{"formula": "F2 O9 Pb2 Ti4", "sg": "C2/m", "xc": "r²SCAN+U", "lattice thermal conductivity along a at 300 K by the Boltzmann equation in r2SCAN+U [W/(m K)]": 1.63, "lattice thermal conductivity along b at 300 K by the Boltzmann equation in r2SCAN+U [W/(m K)]": 2.83, "lattice thermal conductivity along c at 300 K by the Boltzmann equation in r2SCAN+U [W/(m K)]": 1.66, "lattice thermal conductivity in its best direction at 300 K by the Boltzmann equation in r2SCAN+U [W/(m K)]": 2.83, "free path beyond which half of the heat is carried at 300 K by the Boltzmann equation in r2SCAN+U [nm]": 1.5, "mean lattice thermal conductivity with one isotope of each element at 300 K by the Boltzmann equation in r2SCAN+U [W/(m K)]": 2.03}
{"formula": "MnTiO3-II", "xc": "r²SCAN+U", "remark": "without scattering by spins", "lattice thermal conductivity along a at 300 K by the Boltzmann equation in r2SCAN+U [W/(m K)]": 7.55, "lattice thermal conductivity along b at 300 K by the Boltzmann equation in r2SCAN+U [W/(m K)]": 7.55, "lattice thermal conductivity along c at 300 K by the Boltzmann equation in r2SCAN+U [W/(m K)]": 7.40, "lattice thermal conductivity in its best direction at 300 K by the Boltzmann equation in r2SCAN+U [W/(m K)]": 7.55, "mean lattice thermal conductivity with one isotope of each element at 300 K by the Boltzmann equation in r2SCAN+U [W/(m K)]": 7.51}
{"formula": "Au1 Cr1 O4", "sg": "P-1", "xc": "r²SCAN+U", "remark": "without scattering by spins", "lattice thermal conductivity along a at 300 K by the Boltzmann equation in r2SCAN+U [W/(m K)]": 10.02, "lattice thermal conductivity along b at 300 K by the Boltzmann equation in r2SCAN+U [W/(m K)]": 11.69, "lattice thermal conductivity along c at 300 K by the Boltzmann equation in r2SCAN+U [W/(m K)]": 10.23, "lattice thermal conductivity in its best direction at 300 K by the Boltzmann equation in r2SCAN+U [W/(m K)]": 15.09, "mean lattice thermal conductivity with one isotope of each element at 300 K by the Boltzmann equation in r2SCAN+U [W/(m K)]": 11.39}
{"formula": "F3 Mn1", "sg": "C2/c", "xc": "r²SCAN+U", "remark": "without scattering by spins", "lattice thermal conductivity along a at 300 K by the Boltzmann equation in r2SCAN+U [W/(m K)]": 4.56, "lattice thermal conductivity along b at 300 K by the Boltzmann equation in r2SCAN+U [W/(m K)]": 3.27, "lattice thermal conductivity along c at 300 K by the Boltzmann equation in r2SCAN+U [W/(m K)]": 5.07, "lattice thermal conductivity in its best direction at 300 K by the Boltzmann equation in r2SCAN+U [W/(m K)]": 5.55, "mean lattice thermal conductivity with one isotope of each element at 300 K by the Boltzmann equation in r2SCAN+U [W/(m K)]": 4.46}
{"formula": "O8 Sn1 V3", "sg": "P1", "xc": "r²SCAN+U", "remark": "without scattering by spins", "lattice thermal conductivity along a at 300 K by the Boltzmann equation in r2SCAN+U [W/(m K)]": 10.71, "lattice thermal conductivity along b at 300 K by the Boltzmann equation in r2SCAN+U [W/(m K)]": 11.25, "lattice thermal conductivity along c at 300 K by the Boltzmann equation in r2SCAN+U [W/(m K)]": 8.47, "lattice thermal conductivity in its best direction at 300 K by the Boltzmann equation in r2SCAN+U [W/(m K)]": 11.32, "mean lattice thermal conductivity with one isotope of each element at 300 K by the Boltzmann equation in r2SCAN+U [W/(m K)]": 10.25}
{"formula": "ilmenite-type MnSnO3", "sg": "R-3", "xc": "r²SCAN+U", "remark": "without scattering by spins", "lattice thermal conductivity along a at 300 K by the Boltzmann equation in r2SCAN+U [W/(m K)]": 9.36, "lattice thermal conductivity along b at 300 K by the Boltzmann equation in r2SCAN+U [W/(m K)]": 9.36, "lattice thermal conductivity along c at 300 K by the Boltzmann equation in r2SCAN+U [W/(m K)]": 7.04, "lattice thermal conductivity in its best direction at 300 K by the Boltzmann equation in r2SCAN+U [W/(m K)]": 9.36, "mean lattice thermal conductivity with one isotope of each element at 300 K by the Boltzmann equation in r2SCAN+U [W/(m K)]": 8.66}
{"formula": "Ca1 Ni1 O8 P2 Sr1", "sg": "P-1", "xc": "r²SCAN+U", "remark": "without scattering by spins", "lattice thermal conductivity along a at 300 K by the Boltzmann equation in r2SCAN+U [W/(m K)]": 1.90, "lattice thermal conductivity along b at 300 K by the Boltzmann equation in r2SCAN+U [W/(m K)]": 1.83, "lattice thermal conductivity along c at 300 K by the Boltzmann equation in r2SCAN+U [W/(m K)]": 1.76, "lattice thermal conductivity in its best direction at 300 K by the Boltzmann equation in r2SCAN+U [W/(m K)]": 2.23, "mean lattice thermal conductivity with one isotope of each element at 300 K by the Boltzmann equation in r2SCAN+U [W/(m K)]": 1.89}
{"formula": "Ge1 O8 Ti3", "sg": "C222", "xc": "r²SCAN+U+rVV10", "lattice thermal conductivity along a at 300 K by the Boltzmann equation in r2SCAN+U [W/(m K)]": 14.85, "lattice thermal conductivity along b at 300 K by the Boltzmann equation in r2SCAN+U [W/(m K)]": 9.99, "lattice thermal conductivity along c at 300 K by the Boltzmann equation in r2SCAN+U [W/(m K)]": 14.81, "share of the heat-carrying phonons' scattering that is by four-phonon collisions at 300 K by the Boltzmann equation in r2SCAN+U [%]": 6.0, "free path beyond which half of the heat is carried at 300 K by the Boltzmann equation in r2SCAN+U [nm]": 43.4, "mean lattice thermal conductivity with one isotope of each element at 300 K by the Boltzmann equation in r2SCAN+U [W/(m K)]": 13.31}
{"formula": "F6 Fe2 Li1", "sg": "P42nm", "xc": "r²SCAN+U", "remark": "without scattering by spins", "lattice thermal conductivity along a at 300 K by the Boltzmann equation in r2SCAN+U [W/(m K)]": 3.58, "lattice thermal conductivity along b at 300 K by the Boltzmann equation in r2SCAN+U [W/(m K)]": 3.58, "lattice thermal conductivity along c at 300 K by the Boltzmann equation in r2SCAN+U [W/(m K)]": 2.75, "lattice thermal conductivity in its best direction at 300 K by the Boltzmann equation in r2SCAN+U [W/(m K)]": 3.58, "mean lattice thermal conductivity with one isotope of each element at 300 K by the Boltzmann equation in r2SCAN+U [W/(m K)]": 3.31}
{"formula": "pseudobrookite-type FeTi2O5", "xc": "r²SCAN+U", "remark": "without scattering by spins", "lattice thermal conductivity along a at 300 K by the Boltzmann equation in r2SCAN+U [W/(m K)]": 8.33, "lattice thermal conductivity along b at 300 K by the Boltzmann equation in r2SCAN+U [W/(m K)]": 7.46, "lattice thermal conductivity along c at 300 K by the Boltzmann equation in r2SCAN+U [W/(m K)]": 7.43, "lattice thermal conductivity in its best direction at 300 K by the Boltzmann equation in r2SCAN+U [W/(m K)]": 8.33}
{"formula": "Ni15 O24 Ti4", "sg": "P-3m1", "xc": "r²SCAN+U", "remark": "without scattering by spins", "lattice thermal conductivity along a at 300 K by the Boltzmann equation in r2SCAN+U [W/(m K)]": 15.81, "lattice thermal conductivity along b at 300 K by the Boltzmann equation in r2SCAN+U [W/(m K)]": 15.81, "lattice thermal conductivity along c at 300 K by the Boltzmann equation in r2SCAN+U [W/(m K)]": 14.75, "lattice thermal conductivity in its best direction at 300 K by the Boltzmann equation in r2SCAN+U [W/(m K)]": 15.81, "mean lattice thermal conductivity with one isotope of each element at 300 K by the Boltzmann equation in r2SCAN+U [W/(m K)]": 15.83}
{"formula": "inverse spinel FeGa2O4", "sg": "Imma", "xc": "r²SCAN+U", "remark": "without scattering by spins", "lattice thermal conductivity along a at 300 K by the Boltzmann equation in r2SCAN+U [W/(m K)]": 21.07, "lattice thermal conductivity along b at 300 K by the Boltzmann equation in r2SCAN+U [W/(m K)]": 22.19, "lattice thermal conductivity along c at 300 K by the Boltzmann equation in r2SCAN+U [W/(m K)]": 21.22, "lattice thermal conductivity in its best direction at 300 K by the Boltzmann equation in r2SCAN+U [W/(m K)]": 22.19, "mean lattice thermal conductivity with one isotope of each element at 300 K by the Boltzmann equation in r2SCAN+U [W/(m K)]": 21.66}
{"formula": "Ba2 O6 Sb1 Sc1", "sg": "Fm-3m", "xc": "r²SCAN+U", "lattice thermal conductivity along a at 300 K by the Boltzmann equation in r2SCAN+U [W/(m K)]": 8.98, "lattice thermal conductivity along b at 300 K by the Boltzmann equation in r2SCAN+U [W/(m K)]": 8.98, "lattice thermal conductivity along c at 300 K by the Boltzmann equation in r2SCAN+U [W/(m K)]": 8.98, "lattice thermal conductivity in its best direction at 300 K by the Boltzmann equation in r2SCAN+U [W/(m K)]": 8.98, "free path beyond which half of the heat is carried at 300 K by the Boltzmann equation in r2SCAN+U [nm]": 62.9, "mean lattice thermal conductivity with one isotope of each element at 300 K by the Boltzmann equation in r2SCAN+U [W/(m K)]": 9.03}
{"formula": "Sr2VO(PO4)2", "sg": "Cc", "xc": "r²SCAN+U", "remark": "without scattering by spins", "lattice thermal conductivity along a at 300 K by the Boltzmann equation in r2SCAN+U [W/(m K)]": 2.15, "lattice thermal conductivity along b at 300 K by the Boltzmann equation in r2SCAN+U [W/(m K)]": 1.70, "lattice thermal conductivity along c at 300 K by the Boltzmann equation in r2SCAN+U [W/(m K)]": 2.09, "lattice thermal conductivity in its best direction at 300 K by the Boltzmann equation in r2SCAN+U [W/(m K)]": 2.21, "mean lattice thermal conductivity with one isotope of each element at 300 K by the Boltzmann equation in r2SCAN+U [W/(m K)]": 1.92}
{"formula": "Cu1 Mg30 Mn1 O32", "sg": "P4/mmm", "xc": "r²SCAN+U", "remark": "without scattering by spins", "lattice thermal conductivity along a at 300 K by the Boltzmann equation in r2SCAN+U [W/(m K)]": 24.83, "lattice thermal conductivity along b at 300 K by the Boltzmann equation in r2SCAN+U [W/(m K)]": 24.83, "lattice thermal conductivity along c at 300 K by the Boltzmann equation in r2SCAN+U [W/(m K)]": 27.81, "lattice thermal conductivity in its best direction at 300 K by the Boltzmann equation in r2SCAN+U [W/(m K)]": 27.81, "mean lattice thermal conductivity with one isotope of each element at 300 K by the Boltzmann equation in r2SCAN+U [W/(m K)]": 26.79}
{"formula": "Sr2CuSb2O8", "sg": "C2/m", "xc": "r²SCAN+U", "remark": "without scattering by spins", "lattice thermal conductivity along a at 300 K by the Boltzmann equation in r2SCAN+U [W/(m K)]": 6.13, "lattice thermal conductivity along b at 300 K by the Boltzmann equation in r2SCAN+U [W/(m K)]": 10.16, "lattice thermal conductivity along c at 300 K by the Boltzmann equation in r2SCAN+U [W/(m K)]": 7.79, "lattice thermal conductivity in its best direction at 300 K by the Boltzmann equation in r2SCAN+U [W/(m K)]": 10.16, "mean lattice thermal conductivity with one isotope of each element at 300 K by the Boltzmann equation in r2SCAN+U [W/(m K)]": 8.29}
{"formula": "Cr2 F5", "sg": "C2/c", "xc": "r²SCAN+U", "remark": "without scattering by spins", "lattice thermal conductivity along a at 300 K by the Boltzmann equation in r2SCAN+U [W/(m K)]": 2.23, "lattice thermal conductivity along b at 300 K by the Boltzmann equation in r2SCAN+U [W/(m K)]": 4.51, "lattice thermal conductivity along c at 300 K by the Boltzmann equation in r2SCAN+U [W/(m K)]": 4.68, "lattice thermal conductivity in its best direction at 300 K by the Boltzmann equation in r2SCAN+U [W/(m K)]": 5.16, "mean lattice thermal conductivity with one isotope of each element at 300 K by the Boltzmann equation in r2SCAN+U [W/(m K)]": 3.95}
{"formula": "delafossite CuGaO2", "sg": "R-3m", "xc": "r²SCAN+U", "lattice thermal conductivity along a at 300 K by the Boltzmann equation in r2SCAN+U [W/(m K)]": 23.49, "lattice thermal conductivity along b at 300 K by the Boltzmann equation in r2SCAN+U [W/(m K)]": 23.49, "lattice thermal conductivity along c at 300 K by the Boltzmann equation in r2SCAN+U [W/(m K)]": 40.36, "lattice thermal conductivity in its best direction at 300 K by the Boltzmann equation in r2SCAN+U [W/(m K)]": 40.36, "free path beyond which half of the heat is carried at 300 K by the Boltzmann equation in r2SCAN+U [nm]": 117.6, "mean lattice thermal conductivity with one isotope of each element at 300 K by the Boltzmann equation in r2SCAN+U [W/(m K)]": 29.60}
{"formula": "perovskite Mn2FeSbO6", "xc": "r²SCAN+U", "remark": "without scattering by spins", "lattice thermal conductivity along a at 300 K by the Boltzmann equation in r2SCAN+U [W/(m K)]": 3.08, "lattice thermal conductivity along b at 300 K by the Boltzmann equation in r2SCAN+U [W/(m K)]": 3.37, "lattice thermal conductivity along c at 300 K by the Boltzmann equation in r2SCAN+U [W/(m K)]": 3.30, "lattice thermal conductivity in its best direction at 300 K by the Boltzmann equation in r2SCAN+U [W/(m K)]": 3.37, "mean lattice thermal conductivity with one isotope of each element at 300 K by the Boltzmann equation in r2SCAN+U [W/(m K)]": 3.27}
{"formula": "B1 Fe1 O4 Pb1", "sg": "Pnma", "xc": "r²SCAN+U", "remark": "without scattering by spins", "lattice thermal conductivity along a at 300 K by the Boltzmann equation in r2SCAN+U [W/(m K)]": 2.11, "lattice thermal conductivity along b at 300 K by the Boltzmann equation in r2SCAN+U [W/(m K)]": 3.95, "lattice thermal conductivity along c at 300 K by the Boltzmann equation in r2SCAN+U [W/(m K)]": 2.84, "lattice thermal conductivity in its best direction at 300 K by the Boltzmann equation in r2SCAN+U [W/(m K)]": 3.95, "mean lattice thermal conductivity with one isotope of each element at 300 K by the Boltzmann equation in r2SCAN+U [W/(m K)]": 3.01}
{"formula": "Bi1 Mg2 Mn1 O6", "sg": "P1", "xc": "r²SCAN+U", "remark": "without scattering by spins", "lattice thermal conductivity along a at 300 K by the Boltzmann equation in r2SCAN+U [W/(m K)]": 7.99, "lattice thermal conductivity along b at 300 K by the Boltzmann equation in r2SCAN+U [W/(m K)]": 7.88, "lattice thermal conductivity along c at 300 K by the Boltzmann equation in r2SCAN+U [W/(m K)]": 8.60, "lattice thermal conductivity in its best direction at 300 K by the Boltzmann equation in r2SCAN+U [W/(m K)]": 8.63, "mean lattice thermal conductivity with one isotope of each element at 300 K by the Boltzmann equation in r2SCAN+U [W/(m K)]": 7.77}
{"formula": "Cr1 O4 Sc1", "sg": "Cmm2", "xc": "r²SCAN+U", "remark": "without scattering by spins", "lattice thermal conductivity along a at 300 K by the Boltzmann equation in r2SCAN+U [W/(m K)]": 7.27, "lattice thermal conductivity along b at 300 K by the Boltzmann equation in r2SCAN+U [W/(m K)]": 5.21, "lattice thermal conductivity along c at 300 K by the Boltzmann equation in r2SCAN+U [W/(m K)]": 5.14, "lattice thermal conductivity in its best direction at 300 K by the Boltzmann equation in r2SCAN+U [W/(m K)]": 7.27, "mean lattice thermal conductivity with one isotope of each element at 300 K by the Boltzmann equation in r2SCAN+U [W/(m K)]": 5.88}
{"formula": "La2 Mo3 O12", "sg": "C2/c", "xc": "r²SCAN+U", "lattice thermal conductivity along a at 300 K by the Boltzmann equation in r2SCAN+U [W/(m K)]": 1.62, "lattice thermal conductivity along b at 300 K by the Boltzmann equation in r2SCAN+U [W/(m K)]": 1.27, "lattice thermal conductivity along c at 300 K by the Boltzmann equation in r2SCAN+U [W/(m K)]": 1.21, "lattice thermal conductivity in its best direction at 300 K by the Boltzmann equation in r2SCAN+U [W/(m K)]": 1.65, "free path beyond which half of the heat is carried at 300 K by the Boltzmann equation in r2SCAN+U [nm]": 9.2, "mean lattice thermal conductivity with one isotope of each element at 300 K by the Boltzmann equation in r2SCAN+U [W/(m K)]": 1.38}
{"formula": "mcbirneyite (Cu3V2O8)", "xc": "r²SCAN+U", "remark": "without scattering by spins", "lattice thermal conductivity along a at 300 K by the Boltzmann equation in r2SCAN+U [W/(m K)]": 4.55, "lattice thermal conductivity along b at 300 K by the Boltzmann equation in r2SCAN+U [W/(m K)]": 2.49, "lattice thermal conductivity along c at 300 K by the Boltzmann equation in r2SCAN+U [W/(m K)]": 3.88, "lattice thermal conductivity in its best direction at 300 K by the Boltzmann equation in r2SCAN+U [W/(m K)]": 5.89, "mean lattice thermal conductivity with one isotope of each element at 300 K by the Boltzmann equation in r2SCAN+U [W/(m K)]": 3.79}
{"formula": "La2 Ni1 O6 Zr1", "sg": "P21/c", "xc": "r²SCAN+U", "remark": "without scattering by spins", "lattice thermal conductivity along a at 300 K by the Boltzmann equation in r2SCAN+U [W/(m K)]": 3.96, "lattice thermal conductivity along b at 300 K by the Boltzmann equation in r2SCAN+U [W/(m K)]": 3.14, "lattice thermal conductivity along c at 300 K by the Boltzmann equation in r2SCAN+U [W/(m K)]": 3.74, "lattice thermal conductivity in its best direction at 300 K by the Boltzmann equation in r2SCAN+U [W/(m K)]": 3.99, "mean lattice thermal conductivity with one isotope of each element at 300 K by the Boltzmann equation in r2SCAN+U [W/(m K)]": 3.62}
{"formula": "Cl3 Mn1 Na1", "sg": "R-3", "xc": "r²SCAN+U", "remark": "without scattering by spins", "lattice thermal conductivity along a at 300 K by the Boltzmann equation in r2SCAN+U [W/(m K)]": 1.46, "lattice thermal conductivity along b at 300 K by the Boltzmann equation in r2SCAN+U [W/(m K)]": 1.46, "lattice thermal conductivity along c at 300 K by the Boltzmann equation in r2SCAN+U [W/(m K)]": 1.14, "lattice thermal conductivity in its best direction at 300 K by the Boltzmann equation in r2SCAN+U [W/(m K)]": 1.46, "mean lattice thermal conductivity with one isotope of each element at 300 K by the Boltzmann equation in r2SCAN+U [W/(m K)]": 1.36}
{"formula": "4H-BaMnO3", "sg": "P63/mmc", "xc": "r²SCAN+U", "remark": "without scattering by spins", "lattice thermal conductivity along a at 300 K by the Boltzmann equation in r2SCAN+U [W/(m K)]": 6.38, "lattice thermal conductivity along b at 300 K by the Boltzmann equation in r2SCAN+U [W/(m K)]": 6.38, "lattice thermal conductivity along c at 300 K by the Boltzmann equation in r2SCAN+U [W/(m K)]": 7.00, "lattice thermal conductivity in its best direction at 300 K by the Boltzmann equation in r2SCAN+U [W/(m K)]": 7.00, "mean lattice thermal conductivity with one isotope of each element at 300 K by the Boltzmann equation in r2SCAN+U [W/(m K)]": 6.62}
{"formula": "alpha-Mg2V2O7", "xc": "r²SCAN+U", "lattice thermal conductivity along a at 300 K by the Boltzmann equation in r2SCAN+U [W/(m K)]": 6.62, "lattice thermal conductivity along b at 300 K by the Boltzmann equation in r2SCAN+U [W/(m K)]": 7.42, "lattice thermal conductivity along c at 300 K by the Boltzmann equation in r2SCAN+U [W/(m K)]": 6.60, "lattice thermal conductivity in its best direction at 300 K by the Boltzmann equation in r2SCAN+U [W/(m K)]": 7.42, "free path beyond which half of the heat is carried at 300 K by the Boltzmann equation in r2SCAN+U [nm]": 53.0, "mean lattice thermal conductivity with one isotope of each element at 300 K by the Boltzmann equation in r2SCAN+U [W/(m K)]": 6.97}
{"formula": "As4 Cd3 Cu2 O16", "sg": "P1", "xc": "r²SCAN+U", "lattice thermal conductivity along a at 300 K by the Boltzmann equation in r2SCAN+U [W/(m K)]": 1.47, "lattice thermal conductivity along b at 300 K by the Boltzmann equation in r2SCAN+U [W/(m K)]": 1.31, "lattice thermal conductivity along c at 300 K by the Boltzmann equation in r2SCAN+U [W/(m K)]": 1.63, "lattice thermal conductivity in its best direction at 300 K by the Boltzmann equation in r2SCAN+U [W/(m K)]": 1.90, "free path beyond which half of the heat is carried at 300 K by the Boltzmann equation in r2SCAN+U [nm]": 22.1, "mean lattice thermal conductivity with one isotope of each element at 300 K by the Boltzmann equation in r2SCAN+U [W/(m K)]": 1.49}
{"formula": "CeVO4F", "sg": "C2/m", "xc": "r²SCAN+U", "lattice thermal conductivity along a at 300 K by the Boltzmann equation in r2SCAN+U [W/(m K)]": 1.67, "lattice thermal conductivity along b at 300 K by the Boltzmann equation in r2SCAN+U [W/(m K)]": 1.23, "lattice thermal conductivity along c at 300 K by the Boltzmann equation in r2SCAN+U [W/(m K)]": 1.79, "lattice thermal conductivity in its best direction at 300 K by the Boltzmann equation in r2SCAN+U [W/(m K)]": 1.80, "free path beyond which half of the heat is carried at 300 K by the Boltzmann equation in r2SCAN+U [nm]": 3.0, "mean lattice thermal conductivity with one isotope of each element at 300 K by the Boltzmann equation in r2SCAN+U [W/(m K)]": 1.57}
{"formula": "Mn7SiO12", "sg": "I41/acd", "xc": "r²SCAN+U", "remark": "without scattering by spins", "lattice thermal conductivity along a at 300 K by the Boltzmann equation in r2SCAN+U [W/(m K)]": 2.93, "lattice thermal conductivity along b at 300 K by the Boltzmann equation in r2SCAN+U [W/(m K)]": 2.93, "lattice thermal conductivity along c at 300 K by the Boltzmann equation in r2SCAN+U [W/(m K)]": 3.10, "lattice thermal conductivity in its best direction at 300 K by the Boltzmann equation in r2SCAN+U [W/(m K)]": 3.10, "mean lattice thermal conductivity with one isotope of each element at 300 K by the Boltzmann equation in r2SCAN+U [W/(m K)]": 2.98}
{"formula": "Ca1 Co1 O12 P3 Ti1", "sg": "R3c", "xc": "r²SCAN+U", "remark": "without scattering by spins", "lattice thermal conductivity along a at 300 K by the Boltzmann equation in r2SCAN+U [W/(m K)]": 1.88, "lattice thermal conductivity along b at 300 K by the Boltzmann equation in r2SCAN+U [W/(m K)]": 1.88, "lattice thermal conductivity along c at 300 K by the Boltzmann equation in r2SCAN+U [W/(m K)]": 1.83, "lattice thermal conductivity in its best direction at 300 K by the Boltzmann equation in r2SCAN+U [W/(m K)]": 1.88, "mean lattice thermal conductivity with one isotope of each element at 300 K by the Boltzmann equation in r2SCAN+U [W/(m K)]": 1.86}